| Crystal | Symmetry | System | Functional | Remark | Result |
|---|---|---|---|---|---|
| SrCa3Se4 | P4/mmm | - | r2SCAN+rVV10 | - | mean force-constant self-term for Sr 103 N/m; mean force-constant self-term for Ca 72 N/m; mean force-constant self-term for Se 84 N/m |
| BYNO (Ba2YNbO6) | I4/m | - | r2SCAN | - | maximum phonon frequency 795 cm-1; phonon band centre 279 cm-1; θ_D (from mean phonon frequency) 536 K; width of the largest phonon bandgap 147 cm-1; vibrational energy at 0 K 51.9 meV/atom; constant-volume specific heat (Cv, 298 K) 0.377 J/(g K) |
| AgPt2S4 | P2/m | electron carriers | r2SCAN + SOC | The undoped crystal's own electrons and holes change the coefficient by 10 μV/K or more up to 10¹⁸ per cm³ at 600 K and up to 10¹⁹ at 900 K, and the second set's often at heavier doping and lower temperature too. Those values hang on the gap, and on giving electrons and holes the same relaxation time. r2SCAN usually makes a gap too narrow. HSE06 gives these bands a gap of 1.12 eV | Seebeck coefficient S at T = 600 K and doping concentration 1e+18 cm⁻³ -435 μV/K; Seebeck coefficient S at T = 600 K and doping concentration 1e+19 cm⁻³ -355 μV/K; Seebeck coefficient S at T = 600 K and doping concentration 1e+20 cm⁻³ -183 μV/K; Seebeck coefficient S at T = 600 K and doping concentration 1e+21 cm⁻³ -72 μV/K |
| Mg3MnN4 | Pmn2_1 | - | r2SCAN | - | μ_0M 0.12 T; spin polarization at the Fermi level 100 % |
| monosodium phosphoramidate (NaPO3NH3) | P6_3 | - | r2SCAN | - | percent change in lattice parameter a per 1% change in volume 0.17; Δc/c (%) per 1% ΔV/V 0.66 |
| Ca2HfO4 | Pbam | electrons | r2SCAN + SOC | - | Seebeck coefficient S at T = 600 K and doping concentration 1e+18 cm⁻³ -551 μV/K; Seebeck coefficient S at T = 600 K and doping concentration 1e+19 cm⁻³ -354 μV/K; Seebeck coefficient S at T = 600 K and doping concentration 1e+20 cm⁻³ -171 μV/K; Seebeck coefficient S at T = 600 K and doping concentration 1e+21 cm⁻³ -56 μV/K |
| As2Te2O9 | Cc | - | r2SCAN | signs depend on the cell's orientation | piezoelectric modulus d11 1.3 pC/N; piezoelectric modulus d12 2.2 pC/N; piezoelectric modulus d13 0.4 pC/N; piezoelectric modulus d15 1.6 pC/N; piezoelectric modulus d24 -4.8 pC/N; piezoelectric modulus d26 -2.7 pC/N |
| Ag2CdGeTeSe3 | Cm | - | r2SCAN + SOC | The undoped crystal's own electrons and holes change the coefficient by 10 μV/K or more up to 10¹⁸ per cm³ at 300 K, up to 10¹⁹ at 600 K and up to 10²⁰ at 900 K, and the second set's often at heavier doping and lower temperature too. Those values, of which some even have their sign reversed, hang on the gap, and on giving electrons and holes the same relaxation time. r2SCAN usually makes a gap too narrow. HSE06 gives these bands a gap of 0.65 eV | S (undoped, third-best conducting axis, 300 K) -256 μV/K; S (undoped, third-best conducting axis, 600 K) -161 μV/K; S (undoped, third-best conducting axis, 900 K) -161 μV/K |